{"compound": "trigonal CeOS", "space_group": "P3m1", "system": "freestanding sheet, layer count 2", "method": "PBE+D3(BJ)", "mean distance to the nearest neighbour [Å]": 2.464, "height between the outermost atoms [Å]": 24.50, "mean spacing of the layers [Å]": 13.54}
{"compound": "monoclinic ordered In0.25Ga0.5Al0.25Sb0.75As0.25", "space_group": "Cm", "method": "SevenNet-l3i5 (machine-learned potential)", "bulk modulus [GPa]": 42}
{"compound": "trigonal ordered MgS0.5Se0.5", "space_group": "P3m1", "method": "DFT (r2SCAN)", "lattice constant a [Å]": 4.105, "lattice constant c [Å]": 13.34}
{"compound": "Pt2HgSe3", "space_group": "P-3m1", "system": "Au substituting for Pt (6-fold site), 8.33% Au", "method": "DFT (PBE)", "density of states within about 0.4 eV of the Fermi level [states/eV per atom]": 0.184}
{"compound": "tetragonal Cs2PdHgI6", "space_group": "I4/mmm", "method": "PW91", "energy of formation [eV/atom]": -1.07}
{"compound": "thortveitite-type Y2Si2O7 (110)", "system": "5.4 Å thin film", "method": "DFT (LDA)", "ionization energy [eV]": 6.43}
{"compound": "rhombohedral ScGaO3", "space_group": "R3c", "method": "DFT (PBE)", "energy of formation [eV/atom]": -2.64}
{"compound": "4H-BaMnO3", "system": "neutral vacancy on the barium sublattice (site 2 of 2), 40-atom host supercell", "method": "DFT (PBEsol)", "remark": "not the ground state", "mean outward shift of the defect site's first shell of neighbours [Å]": 0.022, "largest shift of a host atom [Å]": 0.260}